- orthorhombic AsGeSe in Pnna, Cl interstitial: hybrid DFT (HSE06) nearest-neighbour Cl–As distance, charge state +1 2.14 Å, nearest-neighbour Cl–Ge distance, charge state -1 2.79 Å
- Al cluster of 6 atoms on the hydroxylated α-Al2O3(0001) surface, with 15.3 bridging OH per nm², most stable structure located, not reacted with the substrate: DFT (PBEsol) (remark: the same calculation in r2SCAN+rVV10 missed its lab check; may include a change of the surface itself; rests on an intact structure that is metastable against reacting with the surface) detachment energy of one atom to an isolated adatom 1.97 eV
- Ru(0001) surface carrying 4.0 adsorbed sulfur atoms per nm², with no termination before adsorption, removal of one surface atom as Ru(g), 0.76 nm² slab cell: r2SCAN+rVV10 (remark: not checked against measurements; an upper bound) lowest removal energy found among the sites, with any ligands supplied by the surface 8.86 eV
- amorphous SiO2 with 4.1 OH/nm², reaction [C5H9O2]* + Hf(NMe2)4 → NMe2* + [C5H9O2]Hf(NMe2)3 (Hf(NMe2)4 = tetrakis(dimethylamido)hafnium) at a full inhibitor layer of pivalic acid (bound by tBuCOOH + OH* → C5H9O2* + H2O; 2.8 per nm²), in-plane cell area 1.45 nm²: rev-vdW-DF2//r2SCAN+rVV10 (remark: not checked against measurements; one patch of a glass that a learned potential made; the slab has a lower form) energy change of reaction from isolated reactants to adsorbed products -1.22 eV, reaction energy from the separated reactants to the separated products -0.23 eV
- hydroxylated m-HfO2(-111) with 2.3 terminal and 2.3 bridging OH groups per nm², band of the skeletal bend at C bonded to C and three F (mixed with the skeletal bend at C bonded to C and two O; the highest in wavenumber of 4 such; one mode per cell) at the reacting site after the step OH* + CF3COOH → O2CCF3* + H2O, 1.3 nm² per periodic cell: DFT (PBEsol) (remark: not checked against measurements; the product may have lower forms) infrared intensity I⊥ (per cell, field perpendicular to the surface plane) 32 km/mol
- non-crystalline In–Ga–Zn oxide with [In]:[Ga]:[Zn] = 4:1:1, O atom (bonded to 3 In and 1 Ga; to 4 In without the defect; 3.78 Å from the defect) at an O vacancy (charge +2; the missing O was bonded to 3 In and 1 Ga; nearest metals In at 2.2 Å, In at 2.3 Å, In at 2.4 Å, Ga at 2.4 Å and In at 3.1 Å): HSE06 on r2SCAN geometries (remark: such values missed their lab check; a learned potential made the glass) ¹⁷O quadrupolar coupling constant C_Q -2.42 MHz
- amorphous InGaZnO4 with 6.9 OH/nm², reaction O-[C3H9Si]* + MoO2Cl2 → O-MoO2Cl* + [C3H9Si]Cl at a full inhibitor layer of (dimethylamino)trimethylsilane (bound by SiMe3(NMe2) + H* → SiC3H9* + C2H7N; 3.4 per nm²), in-plane cell area 1.16 nm²: rev-vdW-DF2//r2SCAN+rVV10 (remark: not checked against measurements; one patch of a glass that a learned potential made; the slab has a lower form) transition-state level, with the zero of energy at the separated reactants 1.85 eV, barrier height measured from the adsorbed state 2.12 eV, energy change of reaction from isolated reactants to adsorbed products 1.51 eV, reaction energy from the separated reactants to the separated products -0.52 eV
- H adatom on Mo(110) precovered with 2.9 (CH3)3CN per nm², slab cell with a surface area of 1.75 nm²: rev-vdW-DF2 (remark: this method missed its lab check on clean surfaces; the clean surface's cell may differ in width) adsorption energy difference from the bare surface (positive if weaker) -0.06 eV
- bare Si(001)-(2×1) surface, biaxial strain −1.5%, reaction Ge2H6(g) → GeH3* + GeH3* (dissociative adsorption; the two halves go to facing atoms of two dimer rows) at whichever two nearby dimer atoms give the lowest path (bare Si and bare Si), in-plane supercell area 2.29 nm²: RPBE//r2SCAN+rVV10 (remark: not checked against measurements; a state with two lone dangling bonds may have a lower, spin-polarized form) energy change on going from the separated reactants to the product -1.10 eV
- β-N4Si3 in P63/m, C on the Si site, charge +1, spin 1/2, about Cs symmetry, nucleus: Si with 4 N at 1.72 to 1.73 Å, 1.72 Å from the atom with the most spin: r2SCAN on HSE06 geometries Voronoi spin population of the atom 0.007 electrons
- monoclinic Ga2O3, O vacancy, at the O site with 4 Ga neighbors (average distance 2.01 Å), spin moment 0 μB in the +2 charge state and 1 μB in the +1 charge state, with the +1 charge state in a metastable structure: hybrid DFT (HSE06) (remark: one charge is never the lowest (negative U); the host also self-traps holes; from an extrapolated curve; such barriers missed their lab check, and real ones can be far lower) Eb (Marcus), hole capture, q = +1 2.24 eV
- F occupying the oxygen site in amorphous 5:1:3 In-Ga-Zn oxide, threefold O site in the pristine host with Ga at 1.85 Å and Zn at 1.94 and 1.95 Å, EF = EC, ½F2 and ½O2 as references: DFT (r2SCAN) (remark: a learned potential made the glass; not checked against measurements; one site in one model; in a larger cell the conduction band may take its electrons) energy of formation for charge state -1 0.88 eV
- gas-phase dissociation GeMe3(OCH2CF3)⁺ → GeMe2(OCH2CF3)⁺ + CH3: ωB97M-V//ωB97X-D3(BJ) (remark: not checked against measurements) D(0 K) 0.57 eV
- reaction cyclo[C(CHC)CHCHCHCH]* → CHCHCHC(CH)CHC* on Rh(111) precovered with 4.0 CO per nm², slab cell with a surface area of 1.01 nm²: rev-vdW-DF2 (remark: this method missed its lab check on clean surfaces' barriers) ETS − EIS, with the adsorbed reactant as initial state 1.14 eV, reverse activation barrier from the adsorbed product 0.49 eV, transition-state energy relative to that on the clean surface, both referenced to the gas phase -0.22 eV
- cubic C in Fd-3m, Cu interstitial, charge state +1, free-carrier scattering neglected, defect concentration 1 × 10²⁰ cm⁻³: PBEsol (partly with r2SCAN force constants) + T-matrix and Boltzmann transport (remark: the same calculation in r2SCAN missed its lab check on dopants that give free carriers; may not be converged in the phonon mesh; from a small supercell, whose images affect the defect strongly; rough, as a distortion around the defect is nearly unstable) LTC at 300 K with a 20 nm boundary MFP 55.5 W m-1 K-1, LTC at 300 K with a 100 nm boundary MFP 125 W m-1 K-1, LTC at 300 K with a 1000 nm boundary MFP 208 W m-1 K-1
- AlN, Se on the N site, minimum-energy configuration at every charge state: DFT (r2SCAN) (remark: not checked against measurements) lowest eigenvalue of the elastic dipole tensor in charge state 0 (positive for lattice expansion) 22.3 eV, second-largest principal component of the elastic dipole tensor for charge state 0 (positive if the defect expands the lattice) 23.7 eV, elastic dipole tensor, max. principal value (q = 0, > 0 for expansion) 25.4 eV